Simulation summary

Calculations on the etch step *MoO + *O → MoO2(g) (the Mo is an adatom, and takes O from the terrace) on Mo(110) with a terrace O density of 3.6 per nm² (1.12 nm² slab cell) with transition-state theory on r²SCAN+rVV10 (remark: not checked against measurements; the products lie above the transition state) yield a log10 of the barrier-crossing rate constant in s⁻¹ at 25 °C of 7.6, a log10 of the barrier-crossing rate constant in s⁻¹ at 250 °C of 10.0 and a log10 of the barrier-crossing rate constant in s⁻¹ at 600 °C of 11.2.

With transition-state theory on rev-vdW-DF2//r²SCAN+rVV10, we obtain for the reaction O-Si(SiCl3)Cl2* + H2O → O-Si(SiCl3)Cl(OH)* + HCl (co-reactant's ligand exchange; following O-H* + Si2Cl6 → O-Si(SiCl3)Cl2* + HCl; the grafted Si is bonded to one O of the surface; SiCl3 = trichlorosilyl) on amorphous SiO2 with 4.1 OH per nm² (1.45 nm² cell) (remark: r2SCAN+rVV10 missed its lab check on barriers; a higher saddle may lie on the way; one patch of a glass that a learned potential made) a log k (base 10, s⁻¹) referenced to the adsorbed state, T = 300 °C of 6.6 and a log k (base 10, s⁻¹) referenced to the adsorbed state, T = 400 °C of 7.3.

With transition-state theory on r²SCAN+rVV10, we obtain for the etch step (*Si)3Si(OH) + H2O(g) + H2O(g) → (*Si)2Si(OH)2 + *SiH + H2O(g) (H2O breaking the Si-Si back bond, with a second H2O as the proton's relay) on Si(111), with one H on each top Si atom (1.15 nm² cell) (remark: this method missed its lab check on barriers) a decadic logarithm of the barrier-crossing rate constant in s⁻¹ from the adsorbed state at 25 °C of -27.7, a decadic logarithm of the barrier-crossing rate constant in s⁻¹ from the adsorbed state at 250 °C of -11.4 and a decadic logarithm of the barrier-crossing rate constant in s⁻¹ from the adsorbed state at 600 °C of -2.7.

With transition-state theory on r²SCAN+rVV10, we obtain for the reaction H* + H* → H2(g) (recombinative desorption) with one atom from each of two neighbouring top atoms that aren't dimerised (GeH-H and GeH-H) on H/Ge(001)-(2×1) with ε∥ = +1.5% (in-plane supercell area 2.64 nm²) (remark: this method missed its lab check on barriers; a lower path may exist) a log₁₀ of the first-order rate constant for barrier crossing at 300 °C, in s⁻¹ of -2.3, a log₁₀ of the first-order rate constant for barrier crossing at 400 °C, in s⁻¹ of 0.3 and a log₁₀ of the first-order rate constant for barrier crossing at 500 °C, in s⁻¹ of 2.3.

Calculations on the reaction Br* + H* → HBr(g) (recombinative desorption) at two neighbouring atoms of a step's edge (Si-Br and Si-H) on otherwise H-terminated 4H-SiC(000$\bar{1}$) with bilayer steps (in-plane supercell area 2.62 nm²) with transition-state theory on ωB97M-V//r²SCAN+rVV10 (remark: r2SCAN+rVV10 missed its lab check on barriers; a spin crossing wasn't calculated; the products lie above the transition state; the saddle may be that of another motion) yield a log₁₀ of the first-order rate constant for barrier crossing at 1100 °C, in s⁻¹ of -0.7, a log₁₀ of the first-order rate constant for barrier crossing at 1350 °C, in s⁻¹ of 1.7 and a log₁₀ of the first-order rate constant for barrier crossing at 1600 °C, in s⁻¹ of 3.6.

With transition-state theory on ωB97M-V//r²SCAN+rVV10 with a CCSD(T) cluster correction, we obtain for the reaction H* + H* → H2(g) (recombinative desorption) at the two atoms of one dimer (Si-H and Si-H) on H-passivated Si(001)-(2×1) with one Ge atom immediately below the reaction site (in-plane supercell area 2.36 nm²) (remark: r2SCAN+rVV10 missed its lab check on barriers) a log₁₀ of the first-order rate constant for barrier crossing at 400 °C, in s⁻¹ of -8.0, a log₁₀ of the first-order rate constant for barrier crossing at 600 °C, in s⁻¹ of -3.1, a log₁₀ of the first-order rate constant for barrier crossing at 800 °C, in s⁻¹ of 0.0 and a log₁₀ of the first-order rate constant for barrier crossing at 1000 °C, in s⁻¹ of 2.1.

Calculations on the reaction H* + H* → H2(g) (recombinative desorption) at neighbouring atoms of two dimers in one row (Si-H and Si-H) on H-covered Si0.75Ge0.25(001)-2×1 (2.41 nm² cell) with transition-state theory on HSE06-D3(BJ)//r²SCAN+rVV10 (remark: r2SCAN+rVV10 missed its lab check on barriers; one random arrangement of the alloy) yield a log₁₀ of the first-order rate constant for barrier crossing at 400 °C, in s⁻¹ of -3.0, a log₁₀ of the first-order rate constant for barrier crossing at 600 °C, in s⁻¹ of 1.0, a log₁₀ of the first-order rate constant for barrier crossing at 800 °C, in s⁻¹ of 3.5 and a log₁₀ of the first-order rate constant for barrier crossing at 1000 °C, in s⁻¹ of 5.2.

With transition-state theory on ωB97M-V//r²SCAN+rVV10, we obtain for the reaction O-H* + O-W(NtBu)2(NMe2)* → (O)2W(NtBu)2* + HNMe2 (later ligand exchange; following O-H* + W(NtBu)2(NMe2)2 → O-W(NtBu)2(NMe2)* + HNMe2; the grafted W is bonded to one O and one OH of the surface) on amorphous InGaZnO$_{4}$ with an areal OH density of 6.9 groups/nm² (in-plane supercell area 1.16 nm²) (remark: r2SCAN+rVV10 missed its lab check on barriers; one patch of a glass that a learned potential made) a log₁₀ of the first-order rate constant for barrier crossing at 100 °C, in s⁻¹ of -1.7, a log₁₀ of the first-order rate constant for barrier crossing at 200 °C, in s⁻¹ of 1.3, a log₁₀ of the first-order rate constant for barrier crossing at 300 °C, in s⁻¹ of 3.3 and a log₁₀ of the first-order rate constant for barrier crossing at 400 °C, in s⁻¹ of 4.7.

With transition-state theory on ωB97M-V//r²SCAN+rVV10, we obtain for the reaction Ru(dmbd)(CO)3 → Ru(dmbd)(CO)2* + CO (neutral ligand's displacement; dmbd = 2,3-dimethylbutadiene) on hydroxylated alpha-Al$_{2}$O$_{3}$ (0001) surface with 15.3 bridging OH groups per square nanometre (in-plane supercell area 1.37 nm²) (remark: not checked against measurements) a log k (base 10, s⁻¹) referenced to the adsorbed state, T = 100 °C of -6.9, a log k (base 10, s⁻¹) referenced to the adsorbed state, T = 200 °C of -2.4, a log k (base 10, s⁻¹) referenced to the adsorbed state, T = 300 °C of 0.4 and a log k (base 10, s⁻¹) referenced to the adsorbed state, T = 400 °C of 2.5.

Calculations on the reaction Hf(NEtMe)4 → Hf(NEtMe)3* + NEtMe* (dissociative adsorption) on bare β-Si3N4(0001) (1.50 nm² cell) with transition-state theory on RPBE//r²SCAN+rVV10 (remark: r2SCAN+rVV10 missed its lab check on barriers) yield a log k (base 10, s⁻¹) referenced to the adsorbed state, T = 100 °C of -2.4, a log k (base 10, s⁻¹) referenced to the adsorbed state, T = 200 °C of 0.9, a log k (base 10, s⁻¹) referenced to the adsorbed state, T = 300 °C of 3.0 and a log k (base 10, s⁻¹) referenced to the adsorbed state, T = 400 °C of 4.5.

Calculations on the etch step *Ti + *OH + HF(g) + H2O(g) → *Ti-F + H2O(g) + H2O(g) (HF turning OH into H2O, with H2O as the proton's relay) on hydroxylated anatase-phase TiO$_{2}$(001) at a terminal OH density of 4.7 nm⁻² (1.28 nm² slab cell) with transition-state theory on RPBE//r²SCAN+rVV10 (remark: not checked against measurements; the products lie above the transition state) yield a common logarithm of the elementary-step rate constant in s⁻¹ at 25 °C, referenced to the adsorbed state of -2.6, a common logarithm of the elementary-step rate constant in s⁻¹ at 250 °C, referenced to the adsorbed state of 3.8 and a common logarithm of the elementary-step rate constant in s⁻¹ at 600 °C, referenced to the adsorbed state of 7.2.

Calculations on the reaction Al(CH3)3(g) → Al(CH3)2* + CH3* (dissociative adsorption; Al(CH3)2 goes to the P atom and CH3 to the Ga atom) at two bonded surface atoms (bare Ga and bare P) on pristine GaP(110) (A$_{cell}$ = 1.25 nm²) with transition-state theory on rev-vdW-DF2//r²SCAN+rVV10 (remark: r2SCAN+rVV10 missed its lab check on barriers) yield a decadic logarithm of the unimolecular rate constant (s⁻¹) for reaction of the adsorbed complex at 400 °C of 12.1, a decadic logarithm of the unimolecular rate constant (s⁻¹) for reaction of the adsorbed complex at 550 °C of 12.2 and a decadic logarithm of the unimolecular rate constant (s⁻¹) for reaction of the adsorbed complex at 700 °C of 12.3.